First-principles data

* Cr2N (P-31m), at 300 K: r2SCAN meta-GGA third-order anharmonic force in classically sampled thermal configurations as a percent of the harmonic force 18, four-phonon percentage of the total scattering rate of heat-carrying phonons 16, wave-like tunneling share of κ_L in percent 1
* MnV(PO4)2F2 (P-1), at 300 K: r²SCAN+U third-order anharmonic force in classically sampled thermal configurations as a percent of the harmonic force 14, four-phonon percentage of the total scattering rate of heat-carrying phonons 9, wave-like tunneling share of κ_L in percent 7
* LiNbO3-type LiOsO₃ (R3c), for T = 300 K: r2SCAN meta-GGA third-order anharmonic force in classically sampled thermal configurations as a percent of the harmonic force 16, four-phonon percentage of the total scattering rate of heat-carrying phonons 8, wave-like tunneling share of κ_L in percent 2
* NaBaAlS3 (Pnma), at 300 K: r2SCAN meta-GGA third-order anharmonic force in classically sampled thermal configurations as a percent of the harmonic force 19, four-phonon percentage of the total scattering rate of heat-carrying phonons 15, wave-like tunneling share of κ_L in percent 40
* rhombohedral Mn₂InTaO₆ (R3), for T = 600 K: r²SCAN+U third-order anharmonic force in classically sampled thermal configurations as a percent of the harmonic force 23, four-phonon percentage of the total scattering rate of heat-carrying phonons 14, wave-like tunneling share of κ_L in percent 24
* cubic ordered Ga₀.₂₅Al₀.₇₅N (P4̄3m), for T = 300 K: r2SCAN meta-GGA third-order anharmonic force in classically sampled thermal configurations as a percent of the harmonic force 12, four-phonon percentage of the total scattering rate of heat-carrying phonons 2, wave-like tunneling share of κ_L in percent 1
* cristobalite-type BPO₄ (I4̄), for T = 300 K: r2SCAN meta-GGA third-order anharmonic force in classically sampled thermal configurations as a percent of the harmonic force 11, four-phonon percentage of the total scattering rate of heat-carrying phonons 8, wave-like tunneling share of κ_L in percent 0.00
* VPt (P4/mmm), at 600 K: r2SCAN meta-GGA third-order anharmonic force in classically sampled thermal configurations as a percent of the harmonic force 19, four-phonon percentage of the total scattering rate of heat-carrying phonons 13, wave-like tunneling share of κ_L in percent 1
* orthorhombic SrSF (Cmce), for T = 300 K: r2SCAN meta-GGA third-order anharmonic force in classically sampled thermal configurations as a percent of the harmonic force 22, four-phonon percentage of the total scattering rate of heat-carrying phonons 7, wave-like tunneling share of κ_L in percent 7
* rhombohedral Ba₃YScS₆ (R3̄c), for T = 600 K: r²SCAN+rVV10 third-order anharmonic force in classically sampled thermal configurations as a percent of the harmonic force 23, four-phonon percentage of the total scattering rate of heat-carrying phonons 10, wave-like tunneling share of κ_L in percent 22
* rhombohedral MgCrF₆ (R3̄), for T = 600 K: r²SCAN+U third-order anharmonic force in classically sampled thermal configurations as a percent of the harmonic force 25, four-phonon percentage of the total scattering rate of heat-carrying phonons 22, wave-like tunneling share of κ_L in percent 21
* orthorhombic PdPtS₂ (Pmna), for T = 300 K: r2SCAN meta-GGA third-order anharmonic force in classically sampled thermal configurations as a percent of the harmonic force 15, four-phonon percentage of the total scattering rate of heat-carrying phonons 13, wave-like tunneling share of κ_L in percent 0.00
* monoclinic RbNdP₄O₁₂ (C2/c), for T = 600 K: r2SCAN meta-GGA third-order anharmonic force in classically sampled thermal configurations as a percent of the harmonic force 18, four-phonon percentage of the total scattering rate of heat-carrying phonons 30, wave-like tunneling share of κ_L in percent 54
* ZnInGaO4 (R3m), at 300 K: r2SCAN meta-GGA third-order anharmonic force in classically sampled thermal configurations as a percent of the harmonic force 16, four-phonon percentage of the total scattering rate of heat-carrying phonons 6, wave-like tunneling share of κ_L in percent 1
* M-YTaO4 (C2/c), at 300 K: r2SCAN meta-GGA third-order anharmonic force in classically sampled thermal configurations as a percent of the harmonic force 14, four-phonon percentage of the total scattering rate of heat-carrying phonons 5, wave-like tunneling share of κ_L in percent 7
* tetragonal Sr₂AgCuO₄ (P4/mmm), for T = 300 K: r2SCAN meta-GGA third-order anharmonic force in classically sampled thermal configurations as a percent of the harmonic force 21, four-phonon percentage of the total scattering rate of heat-carrying phonons 9, wave-like tunneling share of κ_L in percent 6
* monoclinic Ni₂Mn₃O₈ (C2/m), for T = 600 K: r²SCAN+U third-order anharmonic force in classically sampled thermal configurations as a percent of the harmonic force 20, four-phonon percentage of the total scattering rate of heat-carrying phonons 6, wave-like tunneling share of κ_L in percent 4
* cubic MoSBr (F4̄3m), for T = 600 K: r2SCAN meta-GGA third-order anharmonic force in classically sampled thermal configurations as a percent of the harmonic force 17, four-phonon percentage of the total scattering rate of heat-carrying phonons 5, wave-like tunneling share of κ_L in percent 5
* monoclinic Ga₂VMoO₆ (C2/c), for T = 300 K: r²SCAN+U third-order anharmonic force in classically sampled thermal configurations as a percent of the harmonic force 16, four-phonon percentage of the total scattering rate of heat-carrying phonons 7, wave-like tunneling share of κ_L in percent 3
* trigonal AgZnCrF₆ (P3̄1c), for T = 300 K: r²SCAN+U third-order anharmonic force in classically sampled thermal configurations as a percent of the harmonic force 20, four-phonon percentage of the total scattering rate of heat-carrying phonons 17, wave-like tunneling share of κ_L in percent 20
* PtGaCrO6 (P42nm), at 600 K: r2SCAN meta-GGA third-order anharmonic force in classically sampled thermal configurations as a percent of the harmonic force 18, four-phonon percentage of the total scattering rate of heat-carrying phonons 6, wave-like tunneling share of κ_L in percent 5
* trigonal LaNiIO₆ (P312), for T = 600 K: r2SCAN meta-GGA third-order anharmonic force in classically sampled thermal configurations as a percent of the harmonic force 19, four-phonon percentage of the total scattering rate of heat-carrying phonons 8, wave-like tunneling share of κ_L in percent 10
* triclinic SrVO₃ (P1̄), for T = 600 K: r²SCAN+U third-order anharmonic force in classically sampled thermal configurations as a percent of the harmonic force 22, four-phonon percentage of the total scattering rate of heat-carrying phonons 24, wave-like tunneling share of κ_L in percent 30
* cubic HoHO (F4̄3m), for T = 600 K: r2SCAN meta-GGA third-order anharmonic force in classically sampled thermal configurations as a percent of the harmonic force 26, four-phonon percentage of the total scattering rate of heat-carrying phonons 14, wave-like tunneling share of κ_L in percent 1